Calculations on ZrS in P63/mmc with r²SCAN yield a density of states within about 0.2 eV of the Fermi level of 0.390 states/eV per atom and a mean Fermi velocity of 3.868 10⁵ m/s.
With PW91, we obtain for Ni3Pd in Cmmm, No. 65 (+0.5% [001] uniaxial strain) a density of states within about 0.2 eV of the Fermi level of 1.654 states/eV per atom, a spin polarisation near the Fermi level of -79.78 % and a largest spin moment on one atom of 0.770 μB.
With GGA-PBE, we obtain for Ir2Co3Ni in C2/m (-1.2% uniaxial strain along [001]) a density of states within about 0.2 eV of the Fermi level of 1.283 states/eV per atom, a spin polarisation near the Fermi level of -16.95 % and a largest spin moment on one atom of 1.596 μB.
Calculations on AsMgPPb in R3m, No. 160 with PW91 yield a density of states within about 0.2 eV of the Fermi level of 0.205 states/eV per atom and a mean Fermi velocity of 3.058 10⁵ m/s.
With GGA-PBE, we obtain for NbP2Ta in P-6m2, No. 187 (-3% [1-100] uniaxial strain) a density of states within about 0.2 eV of the Fermi level of 0.159 states/eV per atom, a mean Fermi velocity of 3.526 10⁵ m/s, an energy relative to the unstrained cell of 10.11 meV/atom and a uniaxial stress, positive in tension of -6.778 GPa.
With GGA-PBE, we obtain for Cu3SbSe4 in R3m (at 3 GPa) a density of states within about 0.2 eV of the Fermi level of 0.556 states/eV per atom.
Calculations on Si5C4Ge in Imm2 (-2.25% biaxial strain in the (001) plane, other dimensions held) with SCAN yield a density of states within about 0.2 eV of the Fermi level of 0.083 states/eV per atom.
Calculations on marcasite FeTe2 in Pnnm, No. 58 with GGA-PBEsol yield a density of states within about 0.2 eV of the Fermi level of 0.126 states/eV per atom, a shear modulus (Hill average) of 81.74 GPa, a Young's modulus (Hill average) of 196.9 GPa, a Poisson's ratio (Hill average) of 0.204, a longitudinal speed of sound in a polycrystal of 5.102 km/s and a transverse speed of sound in a polycrystal of 3.110 km/s.
Calculations on S4SbTa in Cm, No. 8 (P = 1.5 GPa) with LDA yield a density of states within about 0.2 eV of the Fermi level of 0.296 states/eV per atom.
With GGA-PBE, we obtain for CoMo2Ni in Pmmm, No. 47 a density of states within about 0.2 eV of the Fermi level of 0.841 states/eV per atom and a mean Fermi velocity of 3.488 10⁵ m/s.
With GGA-PBEsol, we obtain for La2FeAlO6 in R-3 (-1.5% biaxial strain in the (0001) plane) (remark: doubtful) a density of states within about 0.2 eV of the Fermi level of 0.476 states/eV per atom, a spin polarisation near the Fermi level of -100 %, a largest spin moment on one atom of 0.874 μB and an energy relative to the unstrained cell of 5.725 meV/atom.
Calculations on O6PbRu2Sr in I-42m, No. 121 (+1% isotropic strain within the (110) plane) with optB88-vdW yield a density of states within about 0.2 eV of the Fermi level of 0.576 states/eV per atom, a spin polarisation near the Fermi level of -23.70 % and a largest spin moment on one atom of 0.964 μB.